Computed values

Crystal  Symmetry  Functional  Remark  ΔH_mix relative to MgSc2N2F2 (F-43m) and ZnSc2N2F2 (F-43m) [meV/atom]
ordered Mg0.5Zn0.5Sc2N2F2  F-43m  PBEsol  doubtful: it includes the strain energy of another functional's geometry  -62.37